Calculated properties

At the optB88-vdW level, Zr2HgN (Cmcm) (on the lattice of Zr2ZnN) shows a DOS near EF (about ±0.2 eV) of 0.476 states/eV per atom.